{"formula": "interstitial N at the (101) twin boundary in C54 TiSi2", "case": "one solute atom per 0.80 nm², with a the shortest axis and c the longest", "xc": "RPBE", "remark": "not checked against measurements", "segregation energy for the energetically preferred site, interstitial solute in bulk TiSi2 as reference (negative = stable segregation) [eV]": -0.38}